Task: estimate the DFT-r2SCAN result for Fe substituting for Pt in YbPt3 (Pm-3m) (1 in 24) (remark: doubtful: it includes the strain energy of another functional's geometry).
Answer: substitution energy 0.8 eV

Q: What does DFT-r2SCAN give for Ga-site Rh (RhGa) in Ga2S2Te (I41md) (site fraction 1/16)?
A: The unit-cell parameter a is 7.234 Å, the c-axis length is 10.05 Å, the mean dopant–neighbour distance over the 4 closest atoms is 2.421 Å and the volumetric strain based on volume per atom is 0.871 %.

Q: What does DFT-HSE06 give for the (110) surface of Ag7Cu3 (P4mm) (8.0 Å film)?
A: The WF is 4.2 eV.

Q: What does DFT-HSE06 give for a neutral Te vacancy (VTe) in ordered MoSe1.5Te0.5 (R3m) (vs. pure elements, 24 atoms/cell) (remark: doubtful: it includes the strain energy of another functional's geometry)?
A: The E_form is 2.3 eV.

Q: What does DFT-HSE06 give for intermetallic Ru2Sn3Pb (Fmm2)?
A: The average DOS within approximately ±0.4 eV of the Fermi level is 0.485 states/eV per atom, the shear modulus (VRH average) is 66.22 GPa, the E_Hill is 169.9 GPa, the maximum zone-centre phonon frequency ω_max of the modelled cell is 224.7 cm^-1, the RuSn2–RuPb2 mixing energy (I4/mcm endmembers as reference) is 14.07 meV atom⁻¹ and the Hill-averaged Poisson ratio is 0.283.

Task: estimate the DFT-r2SCAN result for the (11-20) surface plane of AgF2H (R-3m) (thickness t = 5.5 Å).
Answer: computed band gap 2.5 eV

Q: What does DFT-r2SCAN give for MnFe2Ni (P3m1)?
A: The formation enthalpy is 0.1 eV per atom.

Task: estimate the r2SCAN+rVV10 result for intermetallic IrIn2 (I4/mcm).
Answer: V/N 20 Å³/atom

Task: estimate the DFT-PBEsol result for a neutral O vacancy (VO) in lithium barium niobium oxide (Li3BaNb4O12) (Im-3) (40-atom supercell).
Answer: average DOS within approximately ±0.4 eV of the Fermi level 0.221 states/eV per atom

When Sr2FeO3 (phase not stated) is measured, the ordered moment is 3.1 μB (for Fe).
Task: estimate the DFT-PBEsol result for Sr2FeO3 (Immm) (remark: doubtful: the moment doesn't fit the electron count, so bands are partly filled on this k-mesh).
Answer: average DOS within approximately ±0.4 eV of the Fermi level 0.444 states/eV per atom, spin polarisation in the vicinity of the Fermi level -75.96 % and maximum local spin moment 2.327 μB

Q: What does DFT-HSE06 give for a film, in (001) orientation, of intermetallic ScPdGa (thickness ~8 Å, In replacing the outermost Ga atoms)?
A: The average DOS within approximately ±0.2 eV of the Fermi level is 0.551 states/eV per atom.

Task: estimate the r2SCAN+D3(BJ) result for a neutral Mo vacancy (VMo) (next to 5 Se and 1 Te) in Ta2Mo2Se7Te (Pm) (vs. pure elements, 24 atoms/cell).
Answer: E_form 3.4 eV

Q: What does DFT-HSE06 give for a neutral N interstitial in Au4InP10 (R3m) (30-atom cell, from the pure elements) (remark: doubtful: it includes the strain energy of another functional's geometry)?
A: The E_form is 1.7 eV.

Q: What does rVV10 give for Zr substituting for Sb (site 2 of 2) in hexagonal GeSb4Te7 (P-3m1) (1 in 16)?
A: The substitution energy is -1.3 eV.

Q: What does DFT-HSE06 give for cesium lanthanum sulfide (CsLaS2) (R-3m)?
A: The computed largest energy gap near the Fermi level is 3.358 eV and the computed HOMO-LUMO gap is 3.358 eV.

Q: What does DFT-r2SCAN give for the (010) surface plane of barium yttrium copper selenide (BaYCuSe3) (P21/m) (thickness t = 4.1 Å)?
A: The E_vac − E_VBM is 4.9 eV.